With r2SCAN+rVV10, we obtain for a surface Hf atom (bonded to 4 O, and to O of the adsorbate; 0.9 Å below the adsorbate-free surface's top heavy atom) beside reacted Si(OEt)4 (split into C6H15O3Si (on Hf and O) and C2H5O (on Hf)) on HfO2(001) (monoclinic, clean surface) (adsorption density 0.95 nm⁻²) (remark: the surface is metastable, as it has a lower form; other products may be lower) a min. Hf-O bond distance of 1.90 Å, a longest Hf–O bond length of 2.08 Å and a length of the Hf-O bond to the adsorbed species of 2.26 Å.